Computed values

formula	symmetry	theory	incompressibility [GPa]
ordered Hf0.8Zr0.2Fe	P4/mmm	r²SCAN	149